Cd2UO5 (C2/c, No. 15), 300 K / r²SCAN / lattice thermal conductivity within one 100 nm grain (a) 1.5 W/(m K) / lattice thermal conductivity within one 100 nm grain (b) 1.3 W/(m K) / lattice thermal conductivity within one 100 nm grain (c) 1.1 W/(m K)
MgPt(BO3)2 (R-3, No. 148), 600 K / r²SCAN / lattice thermal conductivity within one 100 nm grain (a) 9.7 W/(m K) / lattice thermal conductivity within one 100 nm grain (b) 9.7 W/(m K) / lattice thermal conductivity within one 100 nm grain (c) 4.7 W/(m K)
Sr2WN3 (P-1, No. 2), 300 K / r²SCAN / lattice thermal conductivity within one 100 nm grain (a) 2.0 W/(m K) / lattice thermal conductivity within one 100 nm grain (b) 2.4 W/(m K) / lattice thermal conductivity within one 100 nm grain (c) 2.6 W/(m K)
LiBaAs (P-6m2, No. 187), 600 K / r2SCAN+rVV10 / lattice thermal conductivity within one 100 nm grain (a) 1.4 W/(m K) / lattice thermal conductivity within one 100 nm grain (b) 1.4 W/(m K) / lattice thermal conductivity within one 100 nm grain (c) 1.6 W/(m K)